* amorphous indium-gallium oxide (1:1 In:Ga), Ga atom (with a share of the trapped electrons; neighbours O at 1.90, 1.90, 2.02 and 2.18 Å; nearest metal In at 2.65 Å; 1.71 Å from the defect) at an O vacancy with one H 3.3 Å away (charge -1; as H on metal; the missing O was bonded to 1 In and 2 Ga; the metals nearest to the vacant site are In at 1.5 Å, Ga at 1.7 Å, Ga at 2.7 Å, Ga at 3.5 Å and In at 3.7 Å): HSE06 on r2SCAN geometries (remark: such values missed their lab check; a learned potential made the glass; metals trap two of the electrons, and in HSE06 such forms are almost never as stable as charge +1) gallium-71 quadrupolar coupling C_Q 12.7 MHz, asymmetry parameter of the nuclear quadrupole interaction 0.41
* adsorbate-free (1-102) surface of alpha-phase Al<sub>2</sub>O<sub>3</sub>, etch step *OH + *OH → *O + H2O(g) (H2O forming from OH and a neighbouring OH; once the site has reacted with 2 HF), lateral cell size: 1.22 nm²: HSE06-D3(BJ)//r2SCAN+rVV10 (remark: not checked against measurements; the initial surface may have a lower form; the product is barely a minimum) backward activation energy E<sub>a</sub>,b (adsorbed products as reference) 0.03 eV
* Q³ α-cristobalite SiO<sub>2</sub>(101) surface (4.9 SiOH nm⁻²), band of the antisymmetric C-H stretch of CH3 bonded to C (4 modes per cell) at the reacting site after the step O-H* + Ru(EtCp)(dmpd) → O-Ru(dmpd)* + EtCpH (dmpd = 2,4-dimethylpentadienyl), slab model with a cell area of 1.6 nm²: r2SCAN+rVV10 (remark: such values missed their lab check in r2SCAN+rVV10; the product may have lower forms) minimum harmonic wavenumber among the band's modes 3078 cm⁻¹, ω<sub>harm</sub> (highest mode of the band) 3110 cm⁻¹
* interstitial Cl in amorphous InGaZnO4 (cooled at 270 K/ps), charge -1, as a chloride ion, with Cl bonded to In at 2.53 Å, In at 2.71 Å: r2SCAN (remark: a learned potential made the glass) highest harmonic LVM wavenumber of the defect in a rigid host 231 cm⁻¹, Bader effective charge of that Cl -0.66 e
* monoclinic hafnia [P2<sub>1</sub>/c], pair made of a fluorine-for-oxygen substitution and a scandium-for-hafnium substitution (F<sub>O</sub>–Sc<sub>Hf</sub>), charge +1, spin 1/2, on the O site with 3 Hf at a mean 2.08 Å, about C1 symmetry, nucleus: Sc with 6 O at 2.09 to 2.21 Å and 1 F at 2.19 Å, part of the defect, 2.16 Å from the atom with the most spin: r2SCAN on HSE06 geometries (remark: transition-metal guests' couplings missed their lab check) isotropic ⁴⁵Sc hyperfine coupling constant A<sub>iso</sub> -12.1 MHz, axial anisotropic part b of the scandium-45 hyperfine tensor (A∥ = a + 2b) 0.24 MHz
* amorphous gallium-zinc oxide (1:2 Ga:Zn), Ga atom (bonded to 4 O; 3.94 Å from the defect) at interstitial H (charge -1; as H on metal; nearest metals Zn at 1.7 Å, Zn at 1.8 Å, Zn at 2.7 Å, Zn at 3.0 Å and Zn at 3.3 Å): r2SCAN (remark: such values missed their lab check; a learned potential made the glass; usually not the lowest form at this charge; includes a lasting rearrangement of the glass) gallium-71 quadrupolar coupling C_Q -19.0 MHz, asymmetry parameter of the nuclear quadrupole interaction 0.43
* F-terminated m-HfO<sub>2</sub>(-111) (18.3 F nm⁻²), reaction Hf* + 4 F* + Hacnac(g) → Hf vacancy + HfF3(acnac)(g) + HF(g) (acnac = 4-iminopent-2-en-2-olate) at a top Hf atom (originally bonded to 6 F; already out on the surface, 6.3 Å from its lattice site), restructured surface, 1.31 nm² supercell: rev-vdW-DF2//r2SCAN+rVV10 (remark: r2SCAN+rVV10 missed its lab check on which materials etch; the surface has many rebuilt forms, and lower ones may exist; the surface is metastable, as it has a lower form) total reaction energy per atom removed 1.87 eV
* amorphous 1:1:4 indium-gallium-zinc oxide, Zn atom (bonded to 4 O; 2.35 Å from the defect) at interstitial H (charge -1; as H on metal; nearest metals In at 1.8 Å, In at 2.1 Å, Zn at 2.2 Å, Zn at 2.4 Å and Zn at 3.2 Å): r2SCAN (remark: not checked against measurements; a learned potential made the glass; usually not the lowest form at this charge; without the cell's charged background, about 0.2 eV higher per unit of positive charge; with the core hole its sign may differ) initial-state chemical shift of the Zn 1s binding energy from its mean in the defect-free film -0.26 eV, initial-state contribution to the Zn 1s binding energy shift, referenced to the same atom with no defect present -0.17 eV
* beta-silicon nitride, tantalum in an interstitial position (Ta<sub>i</sub>), M<sub>tot</sub> = 0 μ_B at q = -1, M<sub>tot</sub> = 1 μ_B at q = -2, metastable state at q = -1: r2SCAN (remark: one charge is never the lowest (negative U); a lower electronic state was found; the same atoms are lower as another defect; such values missed their lab check) Franck–Condon shift d<sub>FC</sub> in charge state -1, from the geometry of charge state -2 0.55 eV, dimensionless Huang–Rhys coupling constant S for the defect relaxing in charge state -1 from its charge -2 geometry 9.4, effective harmonic phonon energy of the q = -1 potential energy curve in the -1/-2 configuration coordinate diagram 44 meV, Franck–Condon shift d<sub>FC</sub> in charge state -2, from the geometry of charge state -1 0.55 eV, dimensionless Huang–Rhys coupling constant S for the defect relaxing in charge state -2 from its charge -1 geometry 9.0, effective harmonic phonon energy of the q = -2 potential energy curve in the -1/-2 configuration coordinate diagram 47 meV
* Si vacancy near the SiO<sub>2</sub>/relaxed Si<sub>0.5</sub>Ge<sub>0.5</sub>(001) interface, 3.3 Å deep on the Si<sub>0.5</sub>Ge<sub>0.5</sub> side of interface 2, 2 Ge + 2 Si nearest neighbours, E<sub>F</sub> = E<sub>VBM</sub>(Si<sub>0.5</sub>Ge<sub>0.5</sub>), referenced to elemental Si: r2SCAN (remark: one site in one model; not checked against measurements) ΔH<sub>f</sub> (q = +1) 3.52 eV
* cubic silicon [Fd-3m], interstitial N at the Frank partial of vacancy type, Burgers vector 1/3⟨111⟩, line along ⟨110⟩, fault plane (111), core structure: 5/7 ring, with every atom fourfold, one defect per 15.4 Å of line: r2SCAN nearest-neighbor distance of N at the dislocation core, charge state 0 1.74 Å, Löwdin atomic charge of N at the dislocation core (defect charge state 0) -0.93 e, Hirshfeld μ(N), core site, charge state 0 0.01 Bohr magnetons, separation between the most favourable binding site and the centre of the dislocation core in charge state 0 1.4 Å, ΔV/V (Voronoi) of its most favorable site in the clean core (q = 0) 2.2 %
* hydroxylated MgO(111) surface with 13.1 bridging OH groups per nm², C atom (in C5H5MgO3; bonded to H, 2 C and Mg) of the adsorbed product of the step O-Mg(C5H5)* + O3 → O-Mg(C5H5O3)* (earlier: MgCp2 binds at O-H and loses Cp as CpH), adsorbed at an areal density of 1.09/nm²: r2SCAN+rVV10 (remark: the product may have lower forms) C–H bond length 1.09 Å, shortest C–C bond 1.46 Å, longest C–C bond length 1.52 Å, C–Mg bond length 2.19 Å, z − z(top heavy atom of the adsorbate-free surface) 3.3 Å
* wurtzite gallium nitride [P6<sub>3</sub>mc], pair made of an arsenic-for-nitrogen substitution and a boron-for-gallium substitution (As<sub>N</sub>–B<sub>Ga</sub>), spin magnetic moments of 1 and 0 μB in charge states +1 and 0, respectively: HISS (remark: such barriers missed their lab check, and real ones can be far lower) classical electron trapping barrier from configuration-coordinate potential energy curves, defect charge +1 before capture 1.62 eV, Marcus barrier for conduction-band electron capture by the +1 charge state 1.75 eV, Marcus barrier for hole capture in charge state 0 0.00 eV
* α-Ga<sub>2</sub>O<sub>3</sub> in space group R-3c with Mo on 1.56% of its Ga sites, N(Mo) = 6.5×10²⁰ cm⁻³, periodic neutral impurities, r2SCAN lattice of the undoped host, spin-orbit coupling neglected: LAK on r2SCAN geometries (remark: not checked against measurements) calculated host bandgap before doping 3.834 eV
* cubic diamond (carbon), substitutional iodine (I<sub>C</sub>), +2 charge state with 1 unpaired e⁻, excluding scattering by free carriers: r2SCAN + T-matrix and Boltzmann transport (remark: this method missed its lab check on dopants that give free carriers; leaves out scattering by the defect's spin or reorientation) κ<sub>lat</sub>(300 K) at a defect concentration of 1×10¹⁷ cm⁻³ 2300 W/(m·K), κ<sub>ph</sub> (T = 300 K, n<sub>def</sub> = 1 × 10¹⁸ cm⁻³) 2040 W/(m·K), κ<sub>L</sub> at 300 K with 1 × 10¹⁹ defects/cm³ 1180 W/(m·K), phonon thermal conductivity at 300 K and a defect density of 1 × 10²⁰ cm⁻³ 321 W/(m·K)
* antipolar orthorhombic (Pbca) HfO<sub>2</sub> co-doped with 3.12 cat.% Y and 3.12 cat.% P, 0 GPa, Hf<sub>30</sub>YPO<sub>64</sub> quasirandom supercell, single configuration: r2SCAN+rVV10 Bader charge of Y (average) 2.25 e, Bader charge of Hf (average) 2.73 e, Bader charge of P (average) 3.82 e, Bader charge of O (average) -1.37 e